Simulation summary

YZr2NbFe8 in P-4m2 / r2SCAN+rVV10 / magnetization M: 1.20 μ_B/atom